Calculations on Al₂GeSe (I-42d) with SOGGA yield a conduction-band effective mass of 0.32 m0.
Calculations on CsRb3Cd4O2Se4 (P1) with r2SCAN yield a conduction-band effective mass of 0.23 m0.
With SCAN+rVV10, we obtain for Mg3Sc2SiO8 (Cm) a conduction-band effective mass of 0.50 m0.
With mTASK, we obtain for a sheet of PuBr3-type neodymium bromide (1 layer thick) (remark: doubtful) a conduction-band effective mass of 3.33 m0.